strontium thiogallate (SrGa2S4) in Cccm / DFT-r2SCAN / B/G 1.61 / longitudinal elastic wave velocity (vl) 4.50 km/s / transverse speed of sound 2.63 km/s / average sound velocity 2.91 km/s / θD 301 K / lower limit of lattice thermal conductivity 0.65 W m-1 K-1
Sc5Sn3 in I4/mcm / DFT-r2SCAN / net spin moment 0.5 μB/atom
Ti2MnCo3 in Cmmm / DFT-r2SCAN / Im ε_inter at ħω = 0.5 eV 26 / Im ε_inter at ħω = 0.75 eV 21 / Im ε_inter at ħω = 1 eV 18 / Im ε_inter at ħω = 1.25 eV 15 / Im ε_inter at ħω = 1.5 eV 19 / Im ε_inter at ħω = 2 eV 22
Au2InSnBi in C2/m / r²SCAN+rVV10 / Re(ε) at 633 nm -17 / optical dielectric constant (imaginary part, 633 nm) 25
BaCuAgSb2 in I-4m2 / r²SCAN+rVV10 / ρλ product along the least favorable axis 40.5 ×10⁻¹⁶ Ω m²
CsMnThS3 in Cmcm / r²SCAN+rVV10 / Th 5f-band center vs. EF (occupied states) -3.23 eV / S 3p orbital occupancy per atom 4.8 / S 3p-band center vs. EF (occupied states) -4.41 eV
CaAgAsO4 in Cmcm / DFT-r2SCAN / Vzz(Ag) -10.5 ×10²¹ V/m² / Ag quadrupolar asymmetry parameter ηQ 0.65 / Vzz(Ca) -1.82 ×10²¹ V/m² / Ca quadrupolar asymmetry parameter ηQ 0.43 / absolute value of eQV_zz/h at the calcium nucleus 1.80 MHz / maximum calcium nuclear quadrupole resonance (NQR) frequency 0.378 MHz
Ba4PdAg3 in Pmm2 / DFT-r2SCAN / shear elastic modulus 11.8 GPa / Young's modulus 30.7 GPa / Poisson's ratio ν 0.30 / density 5.84 g cm⁻³ / bulk modulus 24.9 GPa / universal anisotropy index A^U 0.30
Cs2RbUCl6 in Pmmn / r²SCAN+U / U magnetic moment 2.71 μB
YCo4B4 in P42/n / DFT-r2SCAN / Y 4d projected DOS at the Fermi level (states/eV per Y atom) 0.22 / Co 3d projected DOS at the Fermi level (states/eV per Co atom) 0.48 / B 2p projected DOS at the Fermi level (states/eV per B atom) 0.082
ScInO3 in R-3 / DFT-r2SCAN / n-type DOS effective mass 0.47 m₀ / effective density of states for electrons at room temperature 8e+18 cm^-3 / CB1–CB2 separation 1.70 eV / valence-band hole effective mass 2.5 m₀ / effective hole mass for density of states calculations 10 m₀ / effective valence band density of states (300 K) 7.9e+20 cm^-3
SrCu4AsP2 in P4/mmm / DFT-r2SCAN / formation enthalpy -0.4 eV atom⁻¹